Calculated properties

[TiO(C4H6O5)(H2O)4]²⁺(aq), distorted octahedral, singlet, ligand bound by 1 carboxyl O, protonated at alcohol O and carboxyl O ×2; ligand, in any protonation state: L-malate / ωB97M-V/SMD//B3LYP-D4 with no outer waters / energy of the highest occupied molecular orbital -11.226 eV / E_LUMO (possibly a diffuse state) -0.057 eV / continuum solvation energy -866.7 kJ/mol / μ (center-of-mass origin) 9.61 D
[Sr(C2H4NO2)(OH)(H2O)6] in aqueous solution, distorted dodecahedral, singlet, ligand bound by 1 carboxyl O; ligand, in any protonation state: glycinate / ωB97M-V/SMD//B3LYP-D4 with no outer waters / energy of the highest occupied molecular orbital -9.694 eV / E_LUMO (possibly a diffuse state) 0.464 eV / continuum solvation energy -162.3 kJ/mol / electric dipole moment 9.78 D